Compound, Case, Method, Remark, Result
amorphous InGaZnO4 (cooled at 3 K/ps), "O atom (bonded to 1 In, 1 Ga and 2 Zn; 2.57 Å from the defect) at interstitial H (charge +1; as a hydroxyl; nearest metals In at 2.3 Å, Zn at 2.4 Å, Zn at 2.4 Å, Ga at 2.7 Å and In at 2.8 Å)", LAK on r²SCAN geometries, such values missed their lab check; a learned potential made the glass; includes a lasting rearrangement of the glass, ¹⁷O quadrupolar coupling constant C_Q -3.15 MHz
amorphous In-Ga-Zn oxide (In:Ga:Zn = 2:2:1), "O atom (bonded to 3 In and 1 Zn; 2.70 Å from the defect) at interstitial H (charge -1; as a hydroxyl; nearest metals In at 2.5 Å, In at 2.7 Å, Ga at 2.8 Å, In at 2.8 Å and In at 2.9 Å)", HSE06 on r²SCAN geometries, "such values missed their lab check; a learned potential made the glass; metals trap two of the electrons, and in HSE06 such forms are almost never as stable as charge +1", ¹⁷O quadrupolar coupling constant C_Q 2.06 MHz
amorphous In-Ga-Zn oxide (In:Ga:Zn = 3:1:1), "O atom (bonded to 3 In and 1 Zn at 1.90 to 2.26 Å), defect-free, quenched sample 2", r²SCAN with semicore states, such values missed their lab check; a learned potential made the glass, ¹⁷O quadrupolar coupling constant C_Q -1.62 MHz
"amorphous multicomponent oxide with In, Ga and Zn cations in a mole ratio of 2:1:1", "O atom (bonded to 4 In at 2.16 to 2.40 Å), pristine structure from quench run 4", LAK on r²SCAN geometries, such values missed their lab check; a learned potential made the glass, ¹⁷O quadrupolar coupling constant C_Q -2.36 MHz
amorphous In-Zn-O with In:Zn = 1:5, "O atom (bonded to 1 In and 2 Zn; 3.24 Å from the defect) at an O vacancy holding one H (charge -1; as H on metal; the missing O was bonded to 3 In; nearest metals In at 2.1 Å, In at 2.1 Å, In at 2.3 Å, In at 3.5 Å and Zn at 3.5 Å)", LAK on r²SCAN geometries, "such values missed their lab check; a learned potential made the glass; it may ionize in a larger cell; metals trap two of the electrons, and in HSE06 such forms are almost never as stable as charge +1", ¹⁷O quadrupolar coupling constant C_Q 3.60 MHz
"amorphous multicomponent oxide with In, Ga and Zn cations in a mole ratio of 1:3:2", "O atom (bonded to 2 Ga and 1 Zn; 2.69 Å from the defect) at interstitial H (charge -1; as H on metal; nearest metals Ga at 1.5 Å, Zn at 2.5 Å, In at 2.5 Å, Ga at 3.0 Å and Zn at 3.4 Å)", LAK on r²SCAN geometries, such values missed their lab check; a learned potential made the glass; usually not the lowest form at this charge, ¹⁷O quadrupolar coupling constant C_Q 3.12 MHz
amorphous In-Zn-O with In:Zn = 1:3, "O atom (bonded to 1 In and 3 Zn; 3.77 Å from the defect) at an O vacancy holding one H (charge -1; as H on metal; the missing O was bonded to 1 In and 3 Zn; nearest metals Zn at 1.5 Å, Zn at 1.8 Å, In at 2.0 Å, Zn at 2.5 Å and Zn at 3.1 Å)", LAK on r²SCAN geometries, "such values missed their lab check; a learned potential made the glass; it may ionize in a larger cell; metals trap two of the electrons, and in HSE06 such forms are almost never as stable as charge +1", ¹⁷O quadrupolar coupling constant C_Q 4.99 MHz
amorphous Ga-Zn-O with Ga:Zn = 2:1, "O atom (bonded to 2 Ga and 1 Zn; 2.79 Å from the defect) at an O vacancy holding two H (charge 0; as two H on metals; the missing O was bonded to 3 Ga; nearest metals Ga at 1.6 Å, Ga at 2.2 Å, Ga at 3.1 Å, Zn at 3.2 Å and Ga at 3.3 Å)", DFT-r2SCAN, such values missed their lab check; a learned potential made the glass, ¹⁷O quadrupolar coupling constant C_Q 4.85 MHz; asymmetry η_Q of the quadrupole coupling tensor 0.11
"amorphous multicomponent oxide with In, Ga and Zn cations in a mole ratio of 1:2:1", "O atom (bonded to 2 In and 1 Ga; 2.86 Å from the defect) at an O vacancy (charge +2; the missing O was bonded to 1 In, 1 Ga and 1 Zn; nearest metals Zn at 2.1 Å, Ga at 2.7 Å, In at 2.9 Å, Zn at 3.4 Å and Ga at 3.5 Å)", DFT-r2SCAN, such values missed their lab check; a learned potential made the glass; includes a lasting rearrangement of the glass, ¹⁷O quadrupolar coupling constant C_Q 5.31 MHz; asymmetry η_Q of the quadrupole coupling tensor 0.39
amorphous Ga-Zn-O with Ga:Zn = 5:1, "O atom (of a hydroxyl; neighbours Ga at 1.96 Å (which has 5 O), Ga at 2.02 Å (5 O), Ga at 2.30 Å (5 O); H at 0.974 Å; 0.97 Å from the defect) at interstitial H (charge -1; as a hydroxyl; nearest metals Ga at 2.5 Å, Ga at 2.6 Å, Ga at 2.6 Å, Ga at 2.7 Å and Ga at 2.8 Å)", LAK on r²SCAN geometries, "such values missed their lab check; a learned potential made the glass; metals trap two of the electrons, and in HSE06 such forms are almost never as stable as charge +1", ¹⁷O quadrupolar coupling constant C_Q -7.13 MHz; asymmetry η_Q of the quadrupole coupling tensor 0.32
"amorphous multicomponent oxide with In, Ga and Zn cations in a mole ratio of 3:1:2", "O atom (bonded to 3 In; to 4 In without the defect; 2.96 Å from the defect) at interstitial H (charge -1; as a hydroxyl; nearest metals Zn at 2.4 Å, Zn at 2.4 Å, In at 2.6 Å, In at 2.7 Å and In at 2.9 Å)", LAK on r²SCAN geometries, "such values missed their lab check; a learned potential made the glass; the structure isn't a minimum in HSE06; it may ionize in a larger cell; metals trap two of the electrons, and in HSE06 such forms are almost never as stable as charge +1; includes a lasting rearrangement of the glass", ¹⁷O quadrupolar coupling constant C_Q 4.71 MHz
amorphous Ga2O3, "O atom (bonded to 3 Ga at 1.84 to 1.90 Å), defect-free, quenched sample 4", LAK on r²SCAN geometries, such values missed their lab check; a learned potential made the glass, ¹⁷O quadrupolar coupling constant C_Q 5.84 MHz